Calculated properties

| formula | system | method | remark | result |
|---|---|---|---|---|
| Ga–O scission by HCl(aq) in a cluster model of In, Ga, Zn or Sn oxide such as IGZO or ITO (Ga(OH)2(H2O)–OIn(OH)2(H2O)) | 3 further explicit waters, etchant at 1 mol/L, its parts already together, a path on which the metal first binds the new group | ωB97M-V/SMD//B3LYP-D4 | this method missed its lab check; includes the metal's uptake of water; the metal may hold too few waters; forms with a further bridge, which can be much lower, were left out | ΔG of the intermediate vs. separated reactants (bond intact, new ligand other than H2O on the metal, 25 °C) -88.5 kJ mol⁻¹; Gibbs free energy change from the separated reactants to the product complex at 25 °C -76.7 kJ mol⁻¹ |
| cleavage of the Si–Si bond in the Si cluster model Si(SiH3)F2-SiH3 by H3PO4 in water | 3 further explicit waters, etchant at 1 mol/L, associative path | r2SCAN-D4/SMD//B3LYP-D4 | this method missed its lab check | G(adduct intermediate) − G(separated reactants) at 25 °C 17.3 kJ mol⁻¹ |